DFT results

We ran ωB97M-V//r2SCAN+rVV10 on the reaction Hf* + 4 F* + HCl(g) → Hf vacancy + HfF3Cl(g) + HF(g) at a top Hf atom (originally bonded to 6 F; already out on the surface, 6.3 Å from its lattice site) on fluorinated m-HfO2(-111) with 18.3 F/nm² (rebuilt surface, 1.31 nm² simulation cell) (remark: r2SCAN+rVV10 missed its lab check on which materials etch; the surface has many rebuilt forms, and lower ones may exist; the surface is metastable, as it has a lower form) and found that its overall reaction energy, normalised to the number of atoms removed is 2.77 eV. When the point defect N_{i} in monoclinic zirconia in P21/c (total magnetic moment 1 μB for q = -2 and 0 μB for q = -3) is calculated with HISS (remark: one charge is never the lowest (negative U); the host also self-traps holes; such values missed their lab check), the vertical emission energy for radiative hole capture at charge state -3 is 1.64 eV and the vertical photoionization energy for hole emission from charge state -2 is 5.40 eV. When the activated complex of the gas-phase ligand exchange ReCl5 + SiH3N(CH3)2 → Re(N(CH3)2)Cl4 + SiH3Cl (on the triplet surface) is calculated with ωB97X-D3(BJ), the magnitude of the imaginary vibrational frequency is 128 1/cm, the sum of Hirshfeld charges on the atoms of the first reactant is -0.04 e and the net spin population (α − β) on the first reactant moiety is 1.97. When a C atom (bonded to H and 2 C; one of 2 alike) of intact adsorbed thiophene on HfO2(-111) (monoclinic, clean surface) (adsorbate coverage of 0.76 per nm²) is calculated with r2SCAN on r2SCAN+rVV10 geometries, the ground-state Bader charge of C is 0.07 e, the Bader atomic charge q(C) in the core-hole final state, hole charge counted is -1.22 e, the screening electrons gained by the adsorbate with the core hole (Bader count, which overstates charge transfer) is 0.14 and the initial-state ΔBE(C 1s) range across like atoms (max − min) is 0.21 eV.